Calculated properties

(010) orthorhombic BiY₂SbO₈ surface (#65), 10.8 Å thick film
functional: LDA
remark: doubtful: it includes the strain energy of another functional's geometry
γ_surf: 0.86 J m⁻²

SnAs (P63/mmc), (10-10) surface, 6.9 Å film
functional: PBEsol
γ_surf: 0.54 J m⁻²